DFT results

NbSSe, sheet, biaxially strained in plane by +0.75% by GFN1-xTB (tight binding) => minimum optical phonon frequency ω_min at the Γ point (imaginary modes negative) 137.7 1/cm
theta-Al2O3, +2% [001] uniaxial strain, lateral dimensions fixed by PBEsol => minimum optical phonon frequency ω_min at the Γ point (imaginary modes negative) 189.0 1/cm, average electronic part of the relative permittivity 3.213, static refractive index n(0) averaged over directions 1.792 [expt.: unstrained Al2O3 (phase not stated): electronic permittivity 3.1 (square of refractive index); unstrained Al2O3 (sapphire, R-3c): refractive index 1.76 (visible)]
hcp Cu (space group P63/mmc), -1% biaxial strain in the (0001) plane by GFN1-xTB (tight binding) => minimum optical phonon frequency ω_min at the Γ point (imaginary modes negative) 61.93 1/cm
B20 CoSi by PET-MAD-S 1.6 (machine-learned potential) => minimum optical phonon frequency ω_min at the Γ point (imaginary modes negative) 185.5 1/cm
rhombohedral Al2AsSb (space group R3m), ε_biax = +1% in the (11-20) plane by PBE => minimum optical phonon frequency ω_min at the Γ point (imaginary modes negative) 61.23 1/cm
ZrTiCo2As2 (space group P-4m2) by PET-OMat-S+D3(BJ) (machine-learned potential) => minimum optical phonon frequency ω_min at the Γ point (imaginary modes negative) 147.4 1/cm
GeSi3 (space group P3m1) by PBEsol => minimum optical phonon frequency ω_min at the Γ point (imaginary modes negative) 80.54 1/cm
rhombohedral Mo3C2P (space group R32) by PET-OMat-S (machine-learned potential) => minimum optical phonon frequency ω_min at the Γ point (imaginary modes negative) 157.5 1/cm
rhombohedral HfSi4C5 (space group R3m) by GFN1-xTB (tight binding) => minimum optical phonon frequency ω_min at the Γ point (imaginary modes negative) 53.79 1/cm
ZrTa8AlC6 (space group P-6m2) by MACE-MPA-0 (machine-learned potential) => minimum optical phonon frequency ω_min at the Γ point (imaginary modes negative) 27.50 1/cm
trigonal Al3InN4 (space group P3m1), P = 2 GPa by PBEsol => minimum optical phonon frequency ω_min at the Γ point (imaginary modes negative) 92.87 1/cm, average electronic part of the relative permittivity 5.342
cubic GaAs, uniaxial [110] strain of +1% by GFN1-xTB (tight binding) => minimum optical phonon frequency ω_min at the Γ point (imaginary modes negative) 208.8 1/cm